Simulation summary

r²SCAN run on Hf3ZrN4Se2 (Cm, No. 8) finished: hole mass (harmonic mean over directions) = 0.420 m_e, highest zone-centre vibration of the computed cell = 686.9 cm⁻¹, energy of mixing from Hf2N2Se and Zr2N2Se in the P-3m1 structure = 0.374 meV/atom
HSE06 run on 2H-AlP, (0001)-plane biaxial strain: +2% finished: calculated band gap = 2.57 eV; vs expt.: unstrained AlP (cubic, F-43m): band gap = 2.42 eV